Calculated properties

Hf₄SnSe₁₀, two-dimensional structure; r2SCAN meta-GGA; electron affinity 5.32 eV
orthorhombic Nb₃WO₈ in No. 71, -1.5% [010] uniaxial strain; DFT (PBEsol); longest distance from Nb to its first shell of neighbours 2.078 Å; mean transverse strain 0.343 %